Simulation summary

We ran scalar-relativistic MP2 on a neutral Ba atom interacting with a neutral Re atom in vacuum (lowest electronic state found, relative to the separate atoms) (remark: not checked against measurements; lacks spin-orbit coupling, which matters here) and found that its energy relative to the separated atoms at R = 2.2 Å is 0.143 eV and its energy relative to the separated atoms at R = 2.4 Å is 0.131 eV.
We ran PBEsol ΔSCF on r2SCAN+rVV10 geometries on a surface O atom (bonded to H and 2 Hf, and to Hf of the adsorbate; 0.5 Å below the adsorbate-free surface's top heavy atom) beside reacted HfBr4 (split into Br3Hf (on Hf and O) and Br (on Hf)) on HfO₂(-111) (monoclinic, hydroxylated, 2.3 terminal OH nm⁻² + 2.3 bridging OH nm⁻²) (coverage 0.76 per nm²) (remark: its lab check passed, but had no case like this; other products may be lower) and found that its binding energy E_b of the oxygen 1s level with respect to the vacuum level of the surface without adsorbates (calibrated to one measured line) is 537.47 eV and its E_B(O 1s) − E_B(substrate O 1s) is 2.12 eV.
We ran a collision-limit estimate on PBE0-D3(BJ) on the gas-phase reaction InMe2(NEt2) → InMe2 + NEt2 (remark: not checked against measurements) and found that its log10(k∞,max/s⁻¹) at 200 °C is -7.1, its log10(k∞,max/s⁻¹) at 300 °C is -2.4 and its log10(k∞,max/s⁻¹) at 400 °C is 0.9.
When the gas-phase reaction WOF4 + NH3 → WOF3(NH2) + HF is calculated with transition-state theory on ωB97M-V//PBE0-D3(BJ) (remark: not checked against measurements; the barrier from the reactants' complex may be much higher), the log10 of the reaction frequency per molecule (s⁻¹) in 100 Pa of co-reactant at 200 °C is -6.0, the log10 of the reaction frequency per molecule (s⁻¹) in 100 Pa of co-reactant at 300 °C is -4.4 and the log10 of the reaction frequency per molecule (s⁻¹) in 100 Pa of co-reactant at 400 °C is -3.3.
When (di-sec-butylamino)silane adsorbed on bare Cu(111) (coverage 1.14 per nm², intact) is calculated with rev-vdW-DF2 (remark: the same calculation in r2SCAN+rVV10 missed its lab check), the adsorption energy, negative when adsorption is favourable is -0.98 eV.
When the splitting of surface-bound SiCl₂I₂ into surface-bound SiClI₂ and one chlorine adatom on the molybdenum/silicon-terminated (110) face of tetragonal MoSi₂ is calculated with harmonic transition-state theory on r2SCAN+rVV10//rev-vdW-DF2 (remark: the same calculation in rev-vdW-DF2 missed its lab check on barriers), the base-10 logarithm of the forward reaction rate constant in s⁻¹ at 200 °C is 9.2, the base-10 logarithm of the forward reaction rate constant in s⁻¹ at 300 °C is 9.8, the base-10 logarithm of the forward reaction rate constant in s⁻¹ at 400 °C is 10.2, the log10 k_b (s⁻¹ per site, unit coverages) at 300 °C is 2.6 and the log10 γ at 300 °C, γ = reaction probability per gas-surface collision is 0.0.
When the (33-62) twin interface in MoP (WC type) is calculated with r2SCAN (remark: not checked against measurements), the work of separation W_sep to relaxed, clean crystal surfaces is 3.19 J m⁻² and the bulk cleavage energy on the grain boundary planes is 5.00 J m⁻².
We ran LAK on r2SCAN geometries on a Ga atom (with a share of the trapped electrons; neighbours O at 1.90, 1.90 and 1.93 Å; nearest metal Ga at 2.44 Å; 1.62 Å from the defect) at an O vacancy (charge 0; the missing O was bonded to 2 Ga and 1 Zn; nearest metals Ga at 1.5 Å, Ga at 1.6 Å, Zn at 1.9 Å, Zn at 3.1 Å and Ga at 3.7 Å) in amorphous InGaZnO4 of low density (5.24 g/cm³) (remark: such values missed their lab check; a learned potential made the glass; the sign means little, as η is near 1) and found that its C_Q(⁷¹Ga) is -11.3 MHz and its η_Q is 0.91.
We ran HSE06 on r2SCAN geometries on an In atom (bonded to 5 O; 2.71 Å from the defect) at an O vacancy (charge +2; the missing O was bonded to 1 In and 2 Ga; nearest metals Ga at 1.8 Å, Ga at 2.2 Å, In at 2.7 Å, Ga at 3.5 Å and Ga at 3.5 Å) in amorphous indium-gallium oxide (1:2 In:Ga) (remark: such values missed their lab check, which had only other elements; a learned potential made the glass; includes a lasting rearrangement of the glass) and found that its QCC C_Q for In-115 is 363 MHz.
When an unsupported 0.68-nm-thick nanosheet with (111) faces, made of platinum in Fm-3m, #225 (3 atomic layers, 300 K, current along [1-21]) is calculated with r2SCAN on rescaled PBEsol geometries (remark: not checked against measurements), the ballistic electrical conductance per unit transverse length is 15.3 G₀/nm, the ballistic electrical conductance divided by cross-section area is 1.74 ×10¹⁵ S/m², the bulk-normalized ballistic conductance per area is 0.845 and the σ/σ_bulk (same constant τ) is 0.730.
When the reaction [C8H17O3P]H* + RuO4 → [C8H17O3P]ORuO2(OH)* at a full inhibitor layer of octylphosphonic acid (bound by OctPO3H2 + OH* → PC8H18O3* + H2O; 4.1 per nm²), less one molecule per cell, on a-SiO₂ with a surface OH coverage of 4.1 per nm² (1.45 nm² cell) is calculated with HSE06-D3(BJ)//r2SCAN+rVV10 (remark: not checked against measurements; one patch of a glass that a learned potential made; the reference layer relaxed to a lower form; the slab has a lower form), the reaction energy to the adsorbed products, relative to the separated reactants is -1.82 eV.
When a C atom (bonded to H and 2 C; one of 3 alike) of intact adsorbed pyridine on amorphous Al2O3 with 7.2 OH per nm² (coverage 0.90 per nm²) is calculated with r2SCAN ΔSCF on r2SCAN+rVV10 geometries (remark: one small patch, and a learned potential made the glass; the surface is metastable, as it has a lower form), the binding energy E_b of the carbon 1s level with respect to the vacuum level of the surface without adsorbates (calibrated to one measured line) is 291.02 eV.